MACE-MPA-0 (machine-learned potential) predicts that rhombohedral Ca1 Ge8 Mg3 (No. 166) has an E_form of -0.17 eV per atom. DFT (r2SCAN) gives tetragonal Ba4 Bi1 Br1 S1 Te1 (No. 119) an E_form of -1.98 eV per atom. MACE-MPA-0 (machine-learned potential) gives CrCoNi2 (P4/mmm) an E_form of 0.03 eV per atom. DFT-PBEsol gives Ta3VSn4 (Amm2) an E_form of 0.03 eV per atom.